HSE06 predicts that Mg$_2$TiCd (space group P4/mmm) (remark: not the ground state) has a formation energy from the elements of 0.0 eV per atom. r²SCAN gives Sc$_4$S$_3$O$_4$ (space group Amm2) a maximum zone-centre phonon frequency ω$_{max}$ of the modelled cell of 601.1 cm-1. DD-RSH-CAM gives SrTeF$_6$ (space group C2/m) a calculated lowest direct bandgap of 8.757 eV. r2SCAN+SOC gives Si$_2$GeSn (space group R$\bar{3}$m) a V/N of 24 Å³/atom. optB86b-vdW gives NbZnCu$_4$ (space group F$\bar{4}$3m) a density of electronic states g(E) within roughly 0.2 eV on either side of the Fermi level of 0.869 states/eV per atom. HSE06 gives α-GeTe (space group R3m) (uniaxial strain ∥ [1$\bar{1}$00]: +0.5%) an average strain perpendicular to the loading direction of -0.158 %. AM05 predicts that W$_4$SiC$_2$P (space group P$\bar{6}$m2) has a density of electronic states g(E) within roughly 0.2 eV on either side of the Fermi level of 0.548 states/eV per atom. LDA gives SnPbCd$_2$SeTe$_3$ (space group Pm) (remark: doubtful: it includes the strain energy of another functional's geometry) a formation energy from the elements of -0.3 eV per atom. SCAN+rVV10 gives PdNi$_2$Sn (space group P4/mmm) a formation energy from the elements of -0.2 eV per atom. optPBE-vdW predicts that Cu$_2$SnGeAs$_4$ (space group I$\bar{4}$) has a V/N of 24 Å³/atom. PET-MAD-S 1.6+D3(BJ) (machine-learned potential) gives YAgSe$_2$ (space group P3m1) an elastic tensor component C$_{44}$ of 5.30 GPa, a Poisson's ratio ν$_H$ in the Hill approximation of 0.394, an aggregate compressional wave velocity V$_P$ of 3.623 km s⁻¹, a polycrystalline transverse sound velocity of 1.516 km s⁻¹ and a Debye temperature from elastic constants of 172.5 K. r²SCAN predicts that CdSe (space group P4$_2$/mnm) has an elastic tensor component C$_{11}$ of 43.75 GPa, an elastic tensor component C$_{12}$ of 49.55 GPa, an elastic tensor component C$_{13}$ of 42.43 GPa, an elastic tensor component C$_{33}$ of 83.01 GPa and an elastic tensor component C$_{44}$ of 11.37 GPa. HSE06 predicts that Nb$_6$ReAl (space group Pm$\bar{3}$) (remark: doubtful: it includes the strain energy of another functional's geometry) has a formation energy from the elements of -0.3 eV per atom. r²SCAN gives Pd$_3$Ag (space group R$\bar{3}$m) a calculated band gap E$_g$ of 0.0 eV. optB88-vdW predicts that NbSiBi (space group P4/nmm) has a formation energy from the elements of -0.1 eV per atom. DD-RSH-CAM gives Al$_3$P$_2$As (space group I$\bar{4}$m2) (+3% (001) biaxial strain) a calculated lowest direct bandgap of 2.453 eV. HSE06 gives Cr$_2$Zn (space group I4/mmm) (remark: not the ground state; doubtful) a formation energy from the elements of 0.9 eV per atom. GFN1-xTB (tight binding) predicts that InAlP$_2$ (space group R3m) (under biaxial strain of +3% in the (11$\bar{2}$0) plane, other dimensions fixed) has an E(ε) − E(0) of 20.20 meV per atom and a mean in-plane stress (negative in compression) of 4.235 GPa. r²SCAN gives Sc$_3$Al$_2$N$_5$ (space group R$\bar{3}$m) (+1% (0001) biaxial strain) (remark: without LO-TO splitting) a highest Γ-point phonon frequency of 742 cm-1. MACE-MPA-0 (machine-learned potential) predicts that CaSn$_2$Te$_3$ (space group P$\bar{3}$m1) (remark: without LO-TO splitting) has a highest Γ-point phonon frequency of 179 cm-1. r2SCAN+D3(BJ) gives Ga$_3$Al$_3$TeSe$_2$S$_3$ (space group P31m) (-1% (0001) biaxial strain) (remark: without LO-TO splitting) a highest Γ-point phonon frequency of 435 cm-1. LDA predicts that HfNb$_3$C$_4$ (space group Pm$\bar{3}$m) (remark: without LO-TO splitting) has a highest Γ-point phonon frequency of 657 cm-1. LDA predicts that RuNiAl$_2$ (space group Cmmm) has a density of electronic states g(E) within roughly 0.2 eV on either side of the Fermi level of 0.237 states/eV per atom. PBEsol gives YScIn$_2$N$_4$ (space group R$\bar{3}$m) (uniaxial strain ∥ [0001]: +1.6%) a unit cell dimension a of 3.316 Å, a unit-cell edge length c of 32.01 Å, a density ρ of 6.855 g/cm^3, an avg. NN distance r$_{NN}$ of 2.321 Å, a shortest Sc–neighbor distance in the first coordination shell of 2.275 Å and a maximum first-shell Sc–neighbour separation r$_{max}$ of 2.275 Å. r2SCAN+D3(BJ) gives NOClF$_4$ (space group I4cm) (under 1.5 GPa pressure) a lowest zone-center optical phonon frequency (negative if imaginary) of 65.72 cm-1. r²SCAN predicts that Zn$_3$Cu (space group I4/mmm) (at the lattice parameters of Au$_3$Cu) has a lowest zone-center optical phonon frequency (negative if imaginary) of 59.13 cm-1. PBEsol gives CsGaSe$_2$ (space group C2/c) (remark: doubtful) an average electron effective mass of 0.62 m_e. rSCAN gives ZrTiPdIn (space group P4mm) (remark: doubtful) a ⟨v$_F$⟩ of 2.950 10⁵ m/s. MN15-L predicts that InAlN2 (space group R3m) (+3% biaxial strain in the (10-10) plane, other dimensions held) has a calculated band gap E$_g$ of 0.7 eV. When Al0.5In0.5N (alloy, wurtzite, P63mc) is measured, the optical gap is 2.56 eV (film, sputtered on sapphire, degenerate n-type 10^20-10^21 cm-3, Burstein-Moss shifted). HSE06 predicts that Al7As5Sb2 (space group I-4m2) has a calculated lowest direct bandgap of 1.701 eV. PBEsol predicts that Tl$_2$CdSnTe$_4$ (space group I$\bar{4}$2m) has a V/N of 41 Å³/atom. TM predicts that Sr4SbTe2Cl (space group I4/mmm) (+2.4% biaxial strain in the (100) plane) has an E(ε) − E(0) of 9.503 meV per atom and a mean in-plane stress (negative in compression) of 1.733 GPa.